DFT results

Crystal & Space group & Functional & Onset of direct absorption at 1 per μm [eV] & Calculated onset above band gap [eV] & Onset of direct absorption at 10 per μm [eV] & Direct absorption at 589 nm [per μm] & Efficiency of an ideal solar cell 0.5 μm thick by direct absorption [%] \\
\hline
tetragonal AcZn$_{2}$PN$_{4}$ & I$\bar{4}$2m & r2SCAN shifted to the HSE06 gap & 3.43 & 0.74 & 4.51 & 0.00 & 1.4 \\
triclinic CuGa$_{2}$GeO$_{6}$ & P1 & r2SCAN shifted to the HSE06 gap & 3.84 & 0.16 & 3.97 & 0.00 & 0.2 \\
monoclinic K$_{2}$Hg$_{2}$(SO$_{3}$)Cl$_{4}$ & P2$_{1}$/m & r2SCAN shifted to the HSE06 gap & 3.92 & 0.43 & 4.04 & 0.00 & 0.1 \\
orthorhombic CaCrO(AsO$_{4}$) & P2$_{1}$2$_{1}$2$_{1}$ & r2SCAN+U shifted to the HSE06 gap & 4.31 & 0.67 & 5.32 & 0.00 & 0.1 \\
CaAl2SiO6 & C2/c & r2SCAN shifted to the HSE06 gap & 6.87 & 0.73 & 7.74 & 0.00 & 0.0 \\
C14H10Au2CuN6 & P21/c & r2SCAN+rVV10 shifted to the HSE06 gap & 4.58 & 0.61 & 5.80 & 0.00 & 0.0 \\
V3O7(OH) & P21/m & r2SCAN+rVV10 shifted to the HSE06 gap & 3.56 & 0.17 & 3.59 & 0.00 & 1.0 \\
Tl2Fe(CO3)2 & C2/m & r2SCAN+U+rVV10 shifted to the HSE06 gap & 3.25 & 0.28 & 4.56 & 0.00 & 2.2 \\
Cu3Ga2(SeO3)6 & P21/c & r2SCAN shifted to the HSE06 gap & 3.39 & 0.03 & 3.44 & 0.00 & 1.6 \\
trigonal FrK$_{2}$Br$_{3}$ & P$\bar{3}$m1 & r2SCAN+rVV10 shifted to the HSE06 gap & 5.27 & 0.05 & 6.29 & 0.00 & 0.0 \\
high-pressure Ama2 lithium borohydride & - & r2SCAN shifted to the HSE06 gap & 7.58 & 0.83 & 8.02 & 0.00 & 0.0 \\
Rb2PuF7 & C2/c & r2SCAN shifted to the HSE06 gap & 3.31 & 0.07 & 4.20 & 0.00 & 1.9 \\